La3GaB (C2/m) by r²SCAN (remark: doubtful: a reported test of magnetic order or of stability may not show what is said of it) -> volume 26.6 Å³ per atom
Mn2 O3 (Ia-3, cubic), neutral V_Mn (site 1 of 2), 40-atom cell by r²SCAN -> average displacement of first-nearest-neighbor atoms away from the defect site 0.322 angstrom, largest atomic shift in the host crystal 0.377 angstrom
Si3 Ta5 (Fmmm, orthorhombic), Al_Si (10-fold site), 1 in 12 by HSE06 -> mean density of states in a window of roughly ±0.4 eV centred on E_F 0.265 states/eV per atom
Au1 Cr1 F6 (R-3, rhombohedral), neutral V_Au, 32-atom cell, from the pure elements by r²SCAN+rVV10 -> ΔE_f 1.39 eV
(100)-oriented Cu5 Mg1 surface (C2/m, monoclinic), 3.9 Å film by SG4 -> mean density of states in a window of roughly ±0.2 eV centred on E_F 0.328 states/eV per atom
Ge3 Pd1 Pt7 Si5 (Pm, monoclinic), neutral V_Pt (next to 1 Ge, 4 Pt and 5 Si), 32-atom cell, from the pure elements by r²SCAN -> ΔE_f 1.93 eV
Pb3 Se5 Sn2, film, in (010) orientation,, about 9 Å thick ({100} on the underlying cubic axes), with Ge for the outermost Sn by HSE06 -> ionization energy 4.65 eV
Ba1 Li2 Mn1 O8 V2 (P-3, trigonal), neutral Li_i, 42-atom cell, from the pure elements by r²SCAN -> ΔE_f 0.08 eV
CoNi2Cu (I-4m2), neutral Ni vacancy (site 1 of 2), 36-atom cell by r²SCAN -> mean density of states in a window of roughly ±0.4 eV centred on E_F 0.923 states/eV per atom, spin polarization near E_F -68.11 %, net spin magnetic moment per cell 28.5 μ_B, maximum atom-resolved spin moment 2.059 μ_B
La2Ni2GeSi (P4mm), Cu substituting for Si, 1 in 4 by vdW-DF-cx -> mean density of states in a window of roughly ±0.4 eV centred on E_F 0.806 states/eV per atom
N3 Ta4 (Fmmm, orthorhombic) by HSE06 -> volume 11.7 Å³ per atom
Zr6RuSn2 (P-62m), neutral Zr-on-Sn antisite, 27-atom cell by PBEsol -> mean density of states in a window of roughly ±0.4 eV centred on E_F 1.035 states/eV per atom
Mn1 Ta3 (Pm-3n, cubic), neutral V_Mn, 32-atom cell by r²SCAN-L -> mean density of states in a window of roughly ±0.4 eV centred on E_F 0.999 states/eV per atom
NbCoNi3Ag (R3m) by PBEsol -> theoretical density 9.898 g cm⁻³, mean distance to the closest neighbouring atom 2.474 angstrom, cell parameter a 4.684 angstrom, c lattice constant 11.54 angstrom, average bond length from Co to its 6 closest atoms 2.352 angstrom, average bond length from Ni to its 6 closest atoms 2.345 angstrom
Cs2AgCl7 (C2/m), neutral Cl vacancy (4-fold site), 30-atom cell by HSEsol -> net spin magnetic moment per cell 1 μ_B
PtPdTe2Se2 (P21/c) by r²SCAN -> cell parameter a 6.452 angstrom, b lattice parameter 6.410 angstrom, c lattice constant 6.462 angstrom, theoretical density 8.914 g cm⁻³, mean distance to the closest neighbouring atom 2.613 angstrom, ∠(a, c) of the conventional cell 94.98 deg
(110)-oriented Al2 Ga1 P3 surface (C222_1, orthorhombic), 5.2 Å film by mBEEF (remark: doubtful: it includes the strain energy of another functional's geometry) -> surface energy γ 1.07 J/m²
Cd5 Se4 Te1 (I-4, tetragonal) by PBEsol -> directionally averaged hole effective mass (harmonic mean) 0.131 m_0, modulus of rigidity (Hill average) 15.12 GPa, isotropic Young's modulus in the Voigt–Reuss–Hill (VRH) scheme 41.18 GPa, elastic modulus C11 65.97 GPa, elastic modulus C12 38.99 GPa
Mg3Y3PtPd2 (P31m) by r²SCAN -> mean density of states in a window of roughly ±0.4 eV centred on E_F 0.682 states/eV per atom
Hf1 Mo1 O10 V2 (Pmn2_1, orthorhombic) by r²SCAN0 -> computed largest energy gap near the Fermi level 4.566 eV, computed energy gap between occupied and unoccupied states 4.566 eV
Pb2 Se1 Te1 (Pmn2_1, orthorhombic) by PBEsol -> heat of formation -0.43 eV atom⁻¹
Cr2 N8 Nb1 Ta1 Ti4 (C2/m, monoclinic) by r²SCAN -> total magnetic moment per atom 0.26 μB/atom
(100)-oriented Ca1 Co1 Ni1 Si2 surface (I-4m2, tetragonal), 7.7 Å film by r²SCAN (remark: doubtful: the cells may differ in a second way, such as a distortion that only some of them made, so their differences needn't come from the stated change) -> surface energy γ 1.65 J/m²
Pt2CuAl (I4/mmm), (100) surface, 4.0 Å film by r²SCAN (remark: doubtful) -> work function 5.09 eV
Ga5 Pd1 (I4/mcm, tetragonal), neutral N_i, 24-atom cell, Pd-rich by PBEsol (remark: doubtful) -> ΔE_f 0.64 eV
As2 S1 Sc3 (Immm, orthorhombic) by PET-MAD-S 1.6 (machine-learned potential) -> lowest Γ-point phonon frequency excluding acoustic modes (imaginary reported as negative) 106.7 cm⁻¹
BaZnCO3F2 (P63/m), B substituting for C, 16.7% B by r²SCAN -> computed largest energy gap near the Fermi level 5.422 eV, computed energy gap between occupied and unoccupied states 0.331 eV
Ag2 K2 Te4 Zr1 (C222, orthorhombic) by HSE06 -> computed largest energy gap near the Fermi level 1.980 eV, computed energy gap between occupied and unoccupied states 1.980 eV
2H-CuAlO2 (P63/mmc), Pt substituting for Cu, 1 in 8 by BLYP+U -> net spin magnetic moment per cell 1.002 μ_B, maximum atom-resolved spin moment 0.328 μ_B
(110)-oriented B1 Ca1 N3 Sr2 surface (P4/mmm, tetragonal), 7.8 Å film by HSE06 -> computed energy gap 1.79 eV
Al3 As4 Ga4 P3 (R3m, rhombohedral), neutral V_As (site 3 of 4), 42-atom cell by AK13 -> computed energy gap between occupied and unoccupied states 0.247 eV
(11-20)-oriented S2 Se1 Te2 Zn5 surface (R3m, rhombohedral), 8.1 Å film by HISS+SOC (remark: doubtful: it includes the strain energy of another functional's geometry) -> surface energy γ 0.26 J/m²